- LaCuOSe(100) covered by Y$_{5}$Si$_{3}$(10$\bar{1}$0): r2SCAN+rVV10 with HSE06 band edges (remark: this method failed a lab check: a barrier's change between two metals on one substrate) electron barrier 0.940 eV, hole barrier 1.68 eV
- TlI(001) covered by TiN(100): r2SCAN+rVV10 with HSE06 band edges (remark: this method failed a lab check: a barrier's change between two metals on one substrate) electron barrier 0.0401 eV, hole barrier 2.21 eV